perovskite SrHfO3 with 1 In_Hf and 1 Nb_Hf substitutions in 8 formula units, lowest arrangement found, stress-free, space group P-1 / r2SCAN+rVV10 (remark: not checked against measurements) / mean bond length of In 2.140 Å / shortest bond of In 2.114 Å / effective coordination number of In 5.9 / largest displacement of In from its ideal site 0.00 Å / largest displacement of O from its ideal site 0.43 Å